Simulation summary

| compound | system | theory | remark | biaxial strain of the α-In2Se3-type In2Te3 layer [%] | magnitude of the vacuum-level difference across a freestanding α-In2Se3-type In2Te3 layer on this lattice [V] | biaxial strain in the HfSe2 layer [%] |
|---|---|---|---|---|---|---|
| monolayer HfSe2 on a polar monolayer of α-In2Se3-type In2Te3 | 2×2 on √3×√3 cells, rotated by 30°, the polar layer strained to fit | r2SCAN+rVV10 | not checked against measurements | 0.09 | 1.004 | 0.00 |